Calculated properties

- tetragonal Y2Zn5Al3 (No. 115): r2SCAN meta-GGA optical dielectric constant (real part, 633 nm) -0.61, imaginary part of the dielectric constant at a wavelength of 633 nm 23
- orthorhombic BaAg6Sn6 (No. 71): r2SCAN meta-GGA optical dielectric constant (real part, 633 nm) -12, imaginary part of the dielectric constant at a wavelength of 633 nm 24
- tetragonal Ca3Mg2Al (No. 123): r2SCAN meta-GGA optical dielectric constant (real part, 633 nm) -6.7, imaginary part of the dielectric constant at a wavelength of 633 nm 12
- hexagonal Sc2MnFe3 (No. 194): r2SCAN meta-GGA optical dielectric constant (real part, 633 nm) -0.64, imaginary part of the dielectric constant at a wavelength of 633 nm 22
- NiPdNbTe3 (P21/m): r²SCAN+rVV10 optical dielectric constant (real part, 633 nm) 8.8, imaginary part of the dielectric constant at a wavelength of 633 nm 16
- cubic Cu3AlTe4 (No. 215): r2SCAN meta-GGA optical dielectric constant (real part, 633 nm) 1.7, imaginary part of the dielectric constant at a wavelength of 633 nm 0.90
- tetragonal La2MgSn (No. 123): r2SCAN meta-GGA optical dielectric constant (real part, 633 nm) -1.7, imaginary part of the dielectric constant at a wavelength of 633 nm 19
- monoclinic Y2PtGa2 (No. 12): r2SCAN meta-GGA optical dielectric constant (real part, 633 nm) -4.2, imaginary part of the dielectric constant at a wavelength of 633 nm 15